Simulation summary

## La2Sn3SiSb2 (space group Fmmm)
HSE06 results
remark: doubtful: the cell and its end members may not have kept one structure
mixing enthalpy with respect to P4/mmm LaSn2Sb and P4/mmm LaSi2Sb: 28.40 meV atom⁻¹